Computed values

According to DFT (r2SCAN), Be4 O1 Se3 (space group P-43m) (+1% uniaxial strain along [110]) has a total energy per atom referenced to zero strain of 0.760 meV per atom and a tension-positive uniaxial stress of 1.709 GPa. According to optB88-vdW, In1 Sn1 (space group P4/mmm) (+2% uniaxial strain along [100]) (remark: doubtful: the k-mesh, or the interpolation on it, may be too coarse) has a total energy per atom referenced to zero strain of 2.177 meV per atom and a tension-positive uniaxial stress of 1.046 GPa.